Simulation summary

With r2SCAN+rVV10, we obtain for the etch step (*CH2)2(*O)SiF + HF(g) → (*CH2)(*O)SiF2 + *CH3 (HF breaking the Si-C back bond; CH2 in place of two of the site's O neighbours) on α-cristobalite SiO2(101) with 4.9 single silanols per nm² (1.63 nm² cell) a zero-point correction to the activation barrier (from the adsorbed state) of -0.10 eV, a zero-point correction to the transition-state energy (relative to the separated reactants) of -0.03 eV, a zero-point correction to the adsorption energy before reaction of 0.08 eV and a zero-point correction to the reaction energy (from the separated reactants to the product) of 0.12 eV.
With r2SCAN+rVV10, we obtain for the etch step F2(g) → F (on a further Si and a further Si) + F (on a further Si), with the surface's Si-Si parted (the first reaction of F2 near the Si-Si back bond of (*Si)SiF3; once the site has reacted with 2 F2; Ge in place of one of the site's Si neighbours) on silicon (100)-(2×1) with a single fluorine on each dimer atom (1.18 nm^2 surface supercell) (remark: the saddle may be that of another motion) a zero-point correction to the activation barrier (from the adsorbed state) of 0.00 eV and a zero-point correction to the transition-state energy (relative to the separated reactants) of 0.02 eV.
Calculations on the etch step (*Ge)(*GeH)(*Si)SiH + HF(g) → (*Ge)(*Si)SiHF + *GeH2 (HF breaking the Si-Ge dimer bond) on 2×1-reconstructed Si0.5Ge0.5(100) surface, one H per dimer atom (four-coordinate silicon site, initial bond distances 1.49 Å to hydrogen, 2.36 Å to silicon, 2.40 and 2.45 Å to germanium, 1.22 nm² cell) with r2SCAN+rVV10 (remark: one random arrangement of the alloy) yield a zero-point correction to the activation barrier (from the adsorbed state) of -0.06 eV, a zero-point correction to the transition-state energy (relative to the separated reactants) of -0.02 eV, a zero-point correction to the adsorption energy before reaction of 0.04 eV and a zero-point correction to the reaction energy (from the separated reactants to the product) of 0.03 eV.